When tetragonal Zr4Ti4CuAg3 (space group I4mm) is calculated with PET-OMat-S (machine-learned potential), the frequency of the highest optical mode at Γ in the computed cell is 263.9 1/cm and the enthalpy of mixing ΔH_mix from the P4/nmm end members ZrTiAg and ZrTiCu is 8.070 meV atom⁻¹.

When tetragonal ordered Cs1.5Na0.5LaRuO6 (space group P-4m2) is calculated with SevenNet-l3i5 (machine-learned potential), the frequency of the highest optical mode at Γ in the computed cell is 679.4 1/cm and the enthalpy of mixing ΔH_mix from the Fm-3m end members Cs2LaRuO6 and Na2LaRuO6 is -1.496 meV atom⁻¹.

We ran PET-OMat-S (machine-learned potential) on orthorhombic ordered Cd0.2Hg0.8Se0.2S0.6Te0.2 (space group C222) and found that its frequency of the highest optical mode at Γ in the computed cell is 248.0 1/cm and its enthalpy of mixing ΔH_mix from the I-4m2 end members CdHg4Se4Te and CdHg4S4Te is 6.552 meV atom⁻¹.

When orthorhombic Sr2Sc4S5O3 (space group Amm2) is calculated with MACE-MPA-0 (machine-learned potential), the frequency of the highest optical mode at Γ in the computed cell is 486.1 1/cm.